First-principles data

Task: estimate the mBEEF result for Ba2Zn3 (space group Immm) (remark: doubtful: it includes the strain energy of another functional's geometry).
Answer: formation enthalpy -0.2 eV atom⁻¹

Q: What does SevenNet-0 (machine-learned potential) give for ordered YSb0.2As0.8 (space group Immm)?
A: The formation enthalpy is -1.5 eV atom⁻¹.

Q: What does HSE06 give for CdCuPd2 (space group Fm-3m) (on the lattice of ZnPd2Cu)?
A: The lowest zone-centre optic mode frequency (negative when imaginary) is 179.5 cm⁻¹.

Task: estimate the vdW-DF-cx result for Ag5La (space group F-43m).
Answer: lowest zone-centre optic mode frequency (negative when imaginary) 58.59 cm⁻¹

Q: What does HSE06 give for CoLaP (space group I41md) (-0.8% biaxial strain in the (001) plane) (remark: without LO-TO splitting)?
A: The highest optical phonon frequency at Γ is 316 cm⁻¹.

Q: What does r2SCAN give for Al2Hf3W (space group P-3m1)?
A: The density of states within about 0.2 eV of the Fermi energy is 0.227 states/eV per atom.

Task: estimate the LDA result for Al3CoSi2Y3 (space group P-62m).
Answer: density of states within about 0.2 eV of the Fermi energy 0.288 states/eV per atom

Q: What does r²SCAN+D3(BJ) give for AlLaLi2O4 (space group I-42m) (+2.4% biaxial strain in the (110) plane, other dimensions held) (remark: without LO-TO splitting)?
A: The highest optical phonon frequency at Γ is 677 cm⁻¹.

Q: What does PET-OMat-S (machine-learned potential) give for BrCl4Cs2ITh (space group Cm)?
A: The formation enthalpy is -2.2 eV atom⁻¹.

Task: estimate the HSE06 result for MgScTi (space group I4mm).
Answer: density of states within about 0.2 eV of the Fermi energy 0.381 states/eV per atom and average Fermi velocity 4.667 10⁵ m/s

Q: What does HSE12s give for C2NZr3 (space group P-3m1)?
A: The density of states within about 0.2 eV of the Fermi energy is 0.142 states/eV per atom.

Q: What does HSE06 give for CdGa4P4Se (space group R3m)?
A: The calculated min. direct gap is 2.151 eV.

Task: estimate the AM05 result for HgPb4S2Se3 (space group R3m).
Answer: formation enthalpy -0.3 eV atom⁻¹

Q: What does PBEsol give for CaMgSe2 (space group P4/mmm) (-1.5% biaxial strain in the (100) plane, other dimensions held)?
A: The strain energy per atom is 5.432 meV per atom and the half-trace of the in-plane stress tensor (compression negative) is -2.246 GPa.

Task: estimate the evGW0@r²SCAN result for Hg2In3Na3Te8 (space group P-4) (at 1.5 GPa).
Answer: calculated bandgap 1.6 eV

Q: What does PBEsol give for K3GaP2O8 (space group C2/m)?
A: The lowest zone-centre optic mode frequency (negative when imaginary) is 66.66 cm⁻¹, the one-third of the trace of the high-frequency dielectric tensor is 2.842 and the static refractive index n(0) averaged over directions is 1.686.